Calculated properties

r²SCAN+rVV10 gives the band of the bend of OH bonded to Ge (the higher in wavenumber of 2 such; one mode per cell) at the reacting site after the step Ge-O-H* + Hf(NMe2)4 → Ge-O-Hf(NMe2)3* + HNMe2 (earlier: GeCl4 binds at O-H and loses Cl as HCl, then H2O replaces the grafted group's Cl with OH, releasing HCl (three times)) on (101)-oriented alpha-cristobalite SiO2 with 4.9 Q3 Si-OH surface sites per nm² (A_cell = 1.6 nm²) (remark: the product may have lower forms) a share of the named motion in the band of 77 %. r²SCAN on HSE06 geometries gives substitutional silver on the silicon site (AgSi) in zinc-blende SiGe (an ordered alloy, charge -1, spin 1, about C3v symmetry, nucleus: Si with 4 Ge at 2.40 Å, 7.84 Å from the atom with the most spin, mean of 6 alike) (remark: the ground state is unsure; the isotropic part lacks core polarization) an isotropic ²⁹Si hyperfine coupling a of -6.68 MHz and an axial ²⁹Si hyperfine coupling b (A∥ = a + 2b) of -1.22 MHz. LAK on r²SCAN geometries predicts that an O atom (bonded to 4 Ga at 1.94 to 2.01 Å) in amorphous mixed oxide of indium, gallium and zinc in the atomic proportions 1:4:1 (undefected host, quenched structure no. 7) (remark: such values missed their lab check; a learned potential made the glass) has a quadrupole coupling C_Q of ¹⁷O of -1.51 MHz. ωB97M-V//ωB97X-D3(BJ) gives gaseous AsMe2(SiMe3) (name: dimethyl(trimethylsilyl)arsine) a As 4p share of the orbital emptied by vertical ionization of 65 %, a C 2p share of the orbital emptied by vertical ionization of 9 %, a H 1s share of the orbital emptied by vertical ionization of 8 %, a Si 3p share of the orbital emptied by vertical ionization of 8 %, a As 4s share of the orbital emptied by vertical ionization of 8 % and a root-mean-square radius of the orbital emptied by vertical ionization of 1.9 Å. HSE06 band edges on the r²SCAN+rVV10 line-up gives a wurtzite Al0.67Sc0.33N(0001) film sandwiched between two Mo(110) electrodes under short-circuit boundary conditions (8 cation planes thick, ordered alloy with zigzag chains of the rarer cation, bcc Mo strained to fit the film, abrupt single-domain model, with 1/3 N removed and 1/3 O added for each outermost cation at its top interface, polarized toward the top interface) (remark: this method missed its lab check) an electron barrier (interface that the polarization points away from) of 1.35 eV, an electron barrier (interface that the polarization points toward) of 1.20 eV, a hole barrier (interface that the polarization points away from) of 2.84 eV and a hole barrier (interface that the polarization points toward) of 2.99 eV. r2SCAN meta-GGA gives heavily doped InSb (F-43m) with 6.25% substitution of In by Sn ([Sn] = 9.0×10²⁰ cm⁻³) (regular array of uncharged dopant atoms, r2SCAN+rVV10-optimized cell of the undoped host, spin-orbit effects omitted) (remark: not checked against measurements) a calculated band gap of the undoped host of 0.106 eV. RPBE//rev-vdW-DF2 predicts that the reaction PtF* → Pt* + F* on Pt(111) (remark: this method puts whole depositions too far uphill) has a reaction energy (each species adsorbed separately) of 1.07 eV. ωB97M-V/SMD//B3LYP-D4 gives aqueous H3PO4 etching of the Hf–O bond of Hf(OH)3-OZr(OH)3 (cluster model of doped/mixed HfO2) (1 M etchant, 3 more waters treated explicitly, bond from the metal to the incoming group forms first) (remark: this method missed its lab check; includes the metal's uptake of water; the metal may hold too few waters; forms with a further bridge, which can be much lower, were left out) a Gibbs energy of the reactant complex relative to the separated reactants (25 °C) of -96.7 kJ/mol, a Gibbs energy of the first transition state relative to the separated reactants (Hf-O forms, 25 °C) of -89.8 kJ/mol, a Gibbs energy of the first intermediate relative to the separated reactants (with the bond whole and a new group other than water on the metal, 25 °C) of -149.6 kJ/mol, a Gibbs energy of the second intermediate relative to the separated reactants (with the bond whole and a new group other than water on the metal, 25 °C) of -108.6 kJ/mol, a Gibbs energy of the third transition state relative to the separated reactants (Hf-O breaks, 25 °C) of -95.5 kJ/mol and a Gibbs energy of the product complex relative to the separated reactants (25 °C) of -125.6 kJ/mol.